Calculated properties

Task: estimate the r2SCAN result for Al8Mo11ReN24 [Amm2].
Answer: enthalpy of formation -0.9 eV/atom

Task: estimate the r2SCAN+rVV10 result for HfSr3O5 [P4/mbm].
Answer: compression modulus 115 GPa

Task: estimate the r2SCAN result for an interstitial helium atom (He_i) in α-thorium dicarbide [C2/c].
Answer: binding energy of an extra helium atom to the host lattice -1.99 eV, excess volume of the cell with one added He atom over the pristine cell 6.9 Å^3 and change in the cell's net magnetic moment due to a single helium interstitial 0.00 μ_B

Q: What does PBEsol give for Cu2Ca4Te3(01-11) [P-3m1]?
A: The workfunction is 2.8 eV.

Task: estimate the r2SCAN result for TiNd3SrLiO8 [Cm].
Answer: enthalpy of formation -3.4 eV/atom

Q: What does r2SCAN give for Sc8C3O [P-3m1] (no spin)?
A: The ρ is 3.30 g/cm³, the cohesive energy of the solid is 5.77 eV/atom and the Fermi-level density of states is 1.005 per eV per atom.

Task: estimate the HSE06 result for Be3MgTe4 [P63mc].
Answer: calculated min. direct gap 3.00 eV

Task: estimate the r2SCAN result for an interstitial helium atom (He_i) in CrFeCa6N6 [Amm2].
Answer: binding energy of an extra helium atom to the host lattice -0.98 eV, excess volume of the cell with one added He atom over the pristine cell 4.9 Å^3 and change in the cell's net magnetic moment due to a single helium interstitial 0.00 μ_B